First-principles data

HSE06-D3(BJ)//r2SCAN+rVV10 predicts that the reaction O-H* + InMe3 → O-InMe2* + CH4 (first ligand exchange) on SiO₂(101) in the α-cristobalite structure, with 2.4 trimethylsilyl ether (OSiMe3) groups and 2.4 OH per nm² (lateral cell size 1.63 nm²) (remark: not checked against measurements) has an energy change on reactant adsorption (adsorbed minus separated) of -0.69 eV, an energy of the separated products relative to the separated reactants of -1.13 eV, an energy of the separated products relative to the separated reactants for the best site identified of -1.53 eV, a reaction energy from isolated reactants to adsorbed products (before desorption) of -1.36 eV and an energy required to desorb the gaseous product of 0.23 eV.
RPBE//r2SCAN+rVV10 gives the etch step (*Si)3SiCl + NH3(g) → (*Si)3Si(NH2) + HCl(g) (NH3 replacing Cl) on Si(111), with one Cl on each top Si atom (1.15 nm² cell) (remark: not checked against measurements) an energy change on adsorption of the intact reactant (negative if bound) of 0.04 eV, an energy of the separated products relative to the separated reactants of 0.38 eV, a reaction energy from separated reactants to adsorbed products of 0.38 eV and an E_des of the gaseous product of -0.01 eV.
RPBE//r2SCAN+rVV10 gives the reaction BCl3 → BCl2* + Cl* (dissociative adsorption) on bare Ge(100), with buckled dimers (p(2×2)) (1.28 nm² cell) (remark: not checked against measurements) an energy of adsorption before reaction, with negative values for bound states of -0.03 eV, an E_rxn (product vs. separated reactants) of -0.45 eV and a ΔE_rxn from the separated reactants to the product, at the most favourable site found of -0.60 eV.
HSE06-D3(BJ)//r2SCAN+rVV10 with a ωB97M-V cluster correction predicts that the reaction N-SiHCl2* + H → N-SiCl2* + H2 (hydrogen abstraction by a radical; following N-H* + SiHCl3 → N-SiHCl2* + HCl; the grafted Si is bonded to one NH of the surface) on β-Si₃N₄(0001) terminated with 6.0 NH₂ and 6.0 NH groups per nm² (lateral cell size 1.50 nm²) (remark: not checked against measurements; no other adsorption site was searched) has an energy change on reactant adsorption (adsorbed minus separated) of 0.02 eV.